DFT results

## 3R-WS2 (space group R3m), sheet, 3 layers
PBE+D3(BJ) results
energy of cleavage: 0.59 J/m^2

## WTaS₄ (space group Cm, No. 8), 2D form, 2-layer-thick film
PBE+D3(BJ) results
energy of cleavage: 0.61 J/m^2

## α-GeSe (space group Pnma), sheet, 2 layers
DFT (LDA) results
energy of cleavage: 0.46 J/m^2

## ordered AlSe₀.₅S₀.₅ (space group R3m, No. 160), 2D form, 3-layer-thick film
SevenNet-0+D3(BJ) (machine-learned potential) results
energy of cleavage: 0.29 J/m^2

## VTaSnS₆ (space group P312, No. 149), 2D form, 2-layer-thick film
PBE+D3(BJ) results
remark: doubtful: the cells may differ in a second way, such as a distortion that only some of them made, so their differences needn't come from the stated change
energy of cleavage: 0.45 J/m^2

## NbBiSn₂O₆ (space group R3, No. 146), 2D form, 2-layer-thick film
rev-vdW-DF2 results
energy of cleavage: 0.21 J/m^2

## Pd₃P₂S₈ (space group P-3m1, No. 164), 2D form, 2-layer-thick film
PBE+D3(BJ) results
energy of cleavage: 0.45 J/m^2

## BiSbSe₃ (space group R3m, No. 160), 2D form, 2-layer-thick film
optB86b-vdW results
remark: doubtful: it includes the strain energy of another functional's geometry
energy of cleavage: 0.37 J/m^2